Simulation summary

* bare Ru(0001), C atom (in C2H6N; bonded to 3 H and N; one of 2 alike) of the adsorbed product of the step SiMe3(NMe2) → SiMe3* + NMe2*, coverage 0.99 per nm²: RPBE ΔSCF on r²SCAN+rVV10 geometries (remark: not checked against measurements; the product may have lower forms) C 1s core-level shift vs. C bound to 3 H and N in gas-phase DMATMS after adding the work function of the adsorbate-free surface -1.14 eV
* α-quartz SiO2 (P3221), C on Si's site next to N on O's site, charge -1, atom: C with 1 N at 1.32 Å and 3 O at 1.45 to 1.49 Å, part of the defect: r²SCAN ΔSCF (remark: such values missed their lab check) C 1s binding energy minus that of carbon substituting for silicon in charge state 0 -3.09 eV, initial-state C 1s binding-energy shift with respect to the C_Si defect with charge 0 -2.78 eV, C 1s XPS shift due to final-state effects (referenced to carbon substituting for silicon in the 0 charge state) -0.31 eV
* β-Si3N4(0001) surface with 6.0 NH2 and 6.0 NH groups per nm², C atom (in C6H16HfN2; bonded to 3 H and N; one of 2 alike) of the adsorbed product of the step N-H* + N-Hf(NEtMe)3* → (N)2Hf(NEtMe)2* + HNEtMe (earlier: Hf(NEtMe)4 binds at N-H and loses NEtMe as HNEtMe), at a coverage of 0.67/nm²: r²SCAN ΔSCF on r²SCAN+rVV10 geometries (remark: not checked against measurements; the product may have lower forms) ΔBE(C 1s) relative to C bonded to 3 H and 1 N in Hf(NEtMe)4(g) -1.07 eV, C 1s initial-state shift vs. C bonded to 3 H and N in TEMAHf vapor -0.41 eV, C 1s final-state shift vs. C bonded to 3 H and N in TEMAHf vapor -0.66 eV
* bare Ir(111) surface, C atom (in CH3Al; bonded to 3 H and Al) of reacted AlHMe2 (split into CH3Al (on Ir), H (on Ir) and CH3 (on Ir)), at a coverage of 0.98/nm²: r²SCAN ΔSCF on r²SCAN+rVV10 geometries (remark: not checked against measurements; other products may be lower) core-level C 1s binding-energy shift (relative to C bonded to 3 H and Al in gaseous AlHMe2, after adding the adsorbate-free surface's work function) -0.88 eV, initial-state part of the C 1s shift (relative to C bonded to 3 H and Al in gaseous AlHMe2, after adding the adsorbate-free surface's work function) 1.09 eV, final-state (screening) part of the C 1s shift (relative to C bonded to 3 H and Al in gaseous AlHMe2, after adding the adsorbate-free surface's work function) -1.97 eV